First-principles data

1. BaCa<sub>2</sub>LaNi in P4/mmm, V<sub>Ba</sub><sup>×</sup> defect, 30-atom cell: BLYP density of states within about 0.4 eV of the Fermi energy 1.018 states/eV per atom
2. Au<sub>2</sub>Cu<sub>13</sub> in P-1, Ag<sub>Au</sub> defect, 1 in 4: HSE06 density of states within about 0.4 eV of the Fermi energy 0.234 states/eV per atom